Calculated properties

| compound | space group | case | functional | remark | result |
|---|---|---|---|---|---|
| Cd3MgSTe3 | P3m1, no. 156 | (11-20) surface plane, 11.1 Å thick layer | LDA | - | ionisation energy 5.55 eV |
| L21 AlCu2Ti | - | Hf-for-Cu substitution, on 1 of 16 sublattice sites | LDA | - | average DOS within approximately ±0.4 eV of the Fermi level 0.569 states/eV per atom |
| Hg3Se2Te | Pmm2, no. 25 | In-for-Hg substitution (site 4 of 4), on 1 of 12 sublattice sites | PBEsol | doubtful | substitution energy E_sub -0.38 eV |
| MnCa5P4 | Cm, no. 8 | (010) surface plane, 4.0 Å thick layer | r2SCAN | not the ground state | net magnetic moment μ 0.50 μB/atom |
| SnAg2Pd3 | P2/m, no. 10 | - | r2SCAN | - | E_f -0.29 eV/atom |
| GaIn5As3Sb3 | Cm, no. 8 | - | PBEsol | - | lattice parameter along the a axis 16.34 Å; b lattice parameter 4.410 Å; lattice parameter c 10.49 Å |
| Al3Cr | I4/mmm, no. 139 | Mo-for-Cr substitution, on 1 of 8 sublattice sites | r²SCAN+rVV10 | - | substitution energy E_sub -0.37 eV |
| Pd8Al | I4/mmm | - | PBEsol | - | average DOS within approximately ±0.2 eV of the Fermi level 1.072 states/eV per atom; Hill shear modulus 56.70 GPa; isotropic Young's modulus in the Voigt–Reuss–Hill (VRH) scheme 155.4 GPa; C11 300.2 GPa; C12 118.9 GPa; C13 180.4 GPa |